We ran revTPSS on monoclinic barium bismuth oxide [C2/m] and found that its formation energy from the elements is -1.91 eV/atom.